Pt2Tl3 [P-3m1] by PET-OMat-S (machine-learned potential) -> GH 18.06 GPa, E_VRH 50.30 GPa, elastic tensor component C11 92.59 GPa, elastic tensor component C12 68.26 GPa, elastic tensor component C13 64.91 GPa, elastic tensor component C33 126.0 GPa
Co3SrO4 [Cmmm] by MACE-MPA-0 (machine-learned potential) -> GH 35.21 GPa, E_VRH 89.52 GPa, polycrystalline Poisson's ratio ν (Hill average) 0.271, speed of sound (longitudinal, polycrystalline) 4.900 km s⁻¹, polycrystalline shear wave velocity 2.745 km s⁻¹, Debye temperature from elastic constants 372.3 K
CuV3Zr2 [R-3m] by PET-OMat-S (machine-learned potential) -> GH 37.24 GPa, E_VRH 101.7 GPa, elastic tensor component C11 166.2 GPa, elastic tensor component C12 118.3 GPa, elastic tensor component C13 83.66 GPa, elastic tensor component C33 229.2 GPa
Cu2Ag2Pd3 [C2/m] by PET-OMat-S (machine-learned potential) -> GH 38.63 GPa, E_VRH 105.6 GPa, polycrystalline Poisson's ratio ν (Hill average) 0.367, speed of sound (longitudinal, polycrystalline) 4.197 km s⁻¹, polycrystalline shear wave velocity 1.923 km s⁻¹, Debye temperature from elastic constants 261.4 K